Simulation summary

1. removal of SH from gaseous La(SH)₂ to leave La(SH): CCSD(T)//ωB97X-D3(BJ) (remark: not checked against measurements) BDE(0 K) 3.69 eV
2. gas-phase dissociation BMe3(OH2) → BMe3 + H2O: r²SCAN-D4//ωB97X-D3(BJ) (remark: not checked against measurements) BDE(0 K) 0.06 eV
3. the gas-phase dissociation CuCl2 → CuCl + Cl: PBE0-D3(BJ)//ωB97X-D3(BJ) (remark: not checked against measurements; the double hybrid and the other functionals disagree) BDE(0 K) 2.76 eV
4. gas-phase dissociation Ni(EtCp)F → Ni(EtCp) + F: B2GP-PLYP-D3(BJ)//ωB97X-D3(BJ) (remark: not checked against measurements) BDE(0 K) 4.69 eV